DFT results

Calculations on the (001) surface of La4Y2O9 (C2/m) (8.8 Å film) with DFT (PBE) yield a γ_surf of 0.54 J m⁻². Calculations on a (11-20) slab of AlInCO (P3m1) (film thickness 5.1 Å) with MACE-MPA-0 (machine-learned potential) yield a γ_surf of 0.99 J m⁻². With r2SCAN meta-GGA, we obtain for the (110) surface of zinc-blende AlAs (F-43m) (6.1 Å film) (remark: doubtful: it includes the strain energy of another functional's geometry) a γ_surf of 0.92 J m⁻². Calculations on a (101) slab of Ru2LaP2 (I4/mmm) (film thickness 11.4 Å) with PET-MAD-S 1.6 (machine-learned potential) yield a γ_surf of 1.65 J m⁻². Calculations on a (110) slab of B2 AlNi (film thickness 10.1 Å) with DFT (PBE) yield a γ_surf of 1.71 J m⁻². With DFT (PBEsol), we obtain for a (100) slab of ordered In0.6Ga0.4Sb (C2) (film thickness 5.0 Å) a γ_surf of 0.56 J m⁻². Calculations on a (010) slab of ordered Ta0.5Nb0.5P (Imm2) (film thickness 6.7 Å) with r2SCAN meta-GGA yield a γ_surf of 2.77 J m⁻². With PBE+D3, we obtain for the (010) surface of Hg2ZnSTe2 (Imm2) (6.6 Å film) (remark: doubtful: it includes the strain energy of another functional's geometry) a γ_surf of 0.38 J m⁻². Calculations on a (110) slab of ordered CdS0.5Se0.5 (P4/mmm) (film thickness 8.3 Å) with DFT (PBEsol) yield a γ_surf of 0.35 J m⁻². With DFT (PBE), we obtain for a (010) slab of orthorhombic MgSiN2 (Pna2_1) (film thickness 9.7 Å) a γ_surf of 1.91 J m⁻². Calculations on a (11-20) slab of ordered PbS0.5Se0.5 (R-3m) (film thickness 6.4 Å) with PET-OMat-S (machine-learned potential) yield a γ_surf of 0.52 J m⁻². Calculations on the (10-10) surface of wurtzite ZnSe (P63mc) (3.5 Å film) with r2SCAN meta-GGA yield a γ_surf of 0.31 J m⁻². Experimentally, ZnSe (F-43m) has a surface energy of 0.6 J/m² ((110) face, fracture energy, fracture experiments). With MACE-MPA-0 (machine-learned potential), we obtain for a (10-10) slab of CrTiC2 (R-3m) (film thickness 5.1 Å) a γ_surf of 3.20 J m⁻². Calculations on a (0001) slab of In2S3 (R-3c) (film thickness 11.6 Å) with DFT-LDA yield a γ_surf of 0.29 J m⁻². With DFT (PBE), we obtain for a (11-20) slab of ordered Cd0.5Hg0.5S (P3m1) (film thickness 4.2 Å) a γ_surf of 0.19 J m⁻². With r2SCAN meta-GGA, we obtain for a (101) slab of Co2BaAs2 (I4/mmm) (film thickness 3.7 Å) (remark: doubtful: it includes the strain energy of another functional's geometry) a γ_surf of 0.95 J m⁻².